Calculated properties

[r²SCAN] Ge1 Y1 Zr1 (space group I4/mmm): lattice constant a = 4.153 Å, lattice constant c = 15.96 Å, density = 6.098 g/cm³, mean distance to the nearest neighbour = 2.971 Å, shortest distance between two atoms = 2.937 Å
[GGA-PBEsol] Al1 Co2 Ni1 Pt2, (110) slab, about 8 Å thick, with Ti for the outermost Al: calculated band gap = 0.00 eV
[r²SCAN+D3(BJ)-ATM] O6 Sn2 Ti1 (space group P4_2/mnm), N atom occupying an O lattice site (N_{O}) (site 2 of 2), 1 in 24: net spin moment of the cell = 1 μB, largest spin moment on one atom = 0.753 μB
[HSE03] Li5 O4 Ru1 (space group C2/m): calculated band gap = 2.41 eV
[DFT-LDA] Y2Ir6AlB3 (space group P-6m2): calculated band gap = 0.00 eV
[GGA-PBEsol] Al1 As3 In4 P2 (space group P1), neutral In vacancy (V_{In}) (site 2 of 4), 30-atom cell (remark: doubtful): net spin moment of the cell = 0.333 μB, largest spin moment on one atom = 0.071 μB
[r²SCAN] Au3 Ba2 Sn1 Zn4 (space group P-4m2): lattice constant a = 4.642 Å, lattice constant c = 10.78 Å
[r²SCAN+rVV10] Mn5 Ta4 V1 (space group P4/mmm): density of states within about 0.2 eV of the Fermi level = 0.240 states/eV per atom
[GGA-PBEsol] Br1 C1 Cl1 N2 Sr2 (space group Cm): bulk modulus = 44 GPa
[GGA-PBEsol] B4 Nb3 (space group C2/m), Se atom occupying a B lattice site (Se_{B}) (9-fold site), 1 in 20: density of states within about 0.4 eV of the Fermi level = 0.337 states/eV per atom
[r²SCAN] Ba3 O9 Ta2 Zr1 (space group P4/mmm), Cl atom occupying an O lattice site (Cl_{O}) (site 2 of 4), 1 in 18: density of states within about 0.4 eV of the Fermi level = 0.216 states/eV per atom
[r²SCAN] Cr3 N8 Ti5 (space group P4mm): elastic constant C13 = 127.7 GPa, elastic constant C33 = 602.1 GPa, elastic constant C44 = 166.8 GPa, largest spin moment on one atom = 2.498 μB, Poisson's ratio (Hill average) = 0.220